We ran PBEsol on atomic fluorine adsorbed on the (111) surface of Al (space group Fm-3m) (unreconstructed vicinal (332), close-packed B-type steps (triangular microfacet), terrace width 13.1 Å, one F per 8.5 Å of step length, F at a step site bound to 2 step-edge Al) (remark: converged only to about 0.04 eV) and found that its change in the work function from the clean surface's is 0.02 eV.